Computed values

| Formula | Space group | System | Functional | Result |
|---|---|---|---|---|
| AcRhSi3 | C2/m | (001) surface, another cut | r2SCAN | surface energy per unit area 1.21 J m-2 |
| Mg11Hf11TiAgB48 | P6/mmm | - | PBEsol | magnetic moment 0.00 μ_B/atom |